DFT results

GeHf2O8Sn (No. 3) by DFT-PBEsol (remark: doubtful) -> reciprocal of the direction-averaged inverse hole effective mass 3.396 m0
Cd3MgS2Se2 (No. 156) by RPBE -> reciprocal of the direction-averaged inverse hole effective mass 0.419 m0, isotropic shear modulus μ (Hill approximation) 14.78 GPa, Young's modulus (Voigt–Reuss–Hill average) 40.14 GPa, second-order elastic constant C11 68.44 GPa, second-order elastic constant C12 40.40 GPa